Nb in place of one Cu atom 5.4 Å below the Cu(100) surface / BEEF-vdW on rescaled rev-vdW-DF2 geometries (remark: the same calculation in rev-vdW-DF2 missed its lab check on pure metals) / E_sub (Nb replacing Cu, solid Nb and Cu as references): 1.14 eV
CH3 adsorbed on Si-terminated C54-TiSi2(111) precovered with 3.7 N(CH3)2 per nm², 1.36 nm² cell / r2SCAN+rVV10//rev-vdW-DF2 (remark: the same calculation in rev-vdW-DF2 missed its lab check on clean surfaces) / adsorption energy E_ads (negative = bound): -1.83 eV / shift in adsorption energy vs. the clean surface (positive if weaker): 0.26 eV
oxidation of the Ge-Ge bond of cluster-model germanium, Ge(GeH3)3-GeH3, by H2O2 with added HF in water, 3 more explicit waters, c(etchant) = 1 mol/L, etchant preassembled, oxidation in one step / LC-ωPBE-D3(BJ)/SMD//B3LYP-D4 (remark: this method missed its lab check; the change with temperature is unreliable; B3LYP-D4 and ωB97M-V disagree, so the saddle may be misplaced; ωB97M-V's barriers for Ge and SiGe are far above those from measured etch rates) / log10 of the reaction rate per bond in 1/s from the Eyring equation at 80 °C with the preassociated etchant complex at 1 M: -17.1
water attack on the B-N bond of the boron nitride model cluster B(NH2)2-NHB(NH2)2, facilitated by H3PO4, in aqueous solution, microsolvated by 3 additional waters, etchant at 1 mol L⁻¹, second alternative to the lowest-energy path found, associative mechanism / LC-ωPBE-D3(BJ)/SMD//B3LYP-D4 (remark: this method missed its lab check) / effective activation Gibbs energy at 25 °C (maximum rise above the lowest preceding minimum, reactants included): 66.0 kJ/mol
an extra Ag atom in amorphous Si4O5N2, charge +1, mean over cells / HSE06 on r2SCAN geometries (remark: not checked against measurements; a learned potential made the glass) / effective migration barrier over 10 Å, measured from the lowest site: 0.90 eV
transfer of one hydrogen atom from CH3CH(CH3)NC(CH3)N* to the surface, leaving CH3C(CH3)NC(CH3)N*, on Al/Ni-terminated NiAl(110) at an initial coverage of 12.8 Al* per nm², lateral cell area: 0.94 nm² / optB88-vdW//rev-vdW-DF2 (remark: the same calculation in rev-vdW-DF2 missed its lab check on clean surfaces' barriers; the surface itself rearranges) / forward activation barrier from the adsorbed reactant: 1.54 eV / ETS − E(separately adsorbed products): 0.48 eV / ETS(covered) − ETS(clean), both relative to the gas phase: -0.47 eV
an intermediate of the gas-phase ligand exchange Mo(CH2CHCH2)Cp(CO)2 + SiH3N(CH3)2 → Mo(N(CH3)2)Cp(CO)2 + SiH3CH2CHCH2, singlet, with both the old and the new bonds, off the path / ωB97M-V//ωB97X-D3(BJ) (remark: not checked against measurements) / ΔH(298 K) relative to separated reactants: 125.9 kJ/mol
Si diffusion in the Al bulk / DFT-r2SCAN (remark: this method missed its lab check) / Arrhenius activation energy for diffusion, including any point-defect formation term: 1.35 eV
initially bare Ir(100), after adsorbing 0.9 Br per nm², 1.18 nm² cell / r2SCAN+rVV10 / Q_Bader (mean) of added Br bound to 4 Ir: -0.22 e / mean Br-Ir bond length for added Br bonded to 4 Ir: 2.667 Å
(001) face of bare monoclinic ZrO2, ordered monolayer of the phosphonic acid C8H19O3P (R-PO(OH)2 → RPO3H* + H*, R = octyl, H* on a surface anion), grafting density 2.48 molecules/nm², 2 per simulation cell / rev-vdW-DF2 (remark: this kind of calculation missed its lab check; such changes were mostly too negative; the surface may rebuild to a lower form; protons moved, so the layer isn't quite the equation's product; includes a rearrangement of the surface) / WF shift vs. uncoated substrate (flat-band vacuum-level step): -1.74 eV
clean TiN(100), C atom (bonded to 3 H and B) of intact adsorbed BMe3, coverage 0.86 × 10¹⁴ cm⁻² / RPBE ΔSCF on r2SCAN+rVV10 geometries (remark: its lab check passed, but had no case like this; the hole is probably overscreened in this small cell) / C 1s core-level binding energy (CLBE, Fermi-level reference, aligned to one measured peak): 284.68 eV
(0001)-oriented α-Al2O3 with a hydroxylated surface, 15.3 bridge-bonded OH per nm², reaction Co(CO)3(NO) → Co(CO)2(NO)* + CO (neutral ligand's displacement), lateral cell area of 1.37 nm² / HSE06-D3(BJ)//r2SCAN+rVV10 (remark: not checked against measurements; its electronic state is in doubt) / ΔE‡ (from the adsorbed state): 1.30 eV / saddle-point energy relative to the separated reactants: 0.74 eV / Eb,rev referenced to the adsorbed products: 0.72 eV / overall barrier height, largest energy difference between any state and a later, higher one, counting desorption: 1.30 eV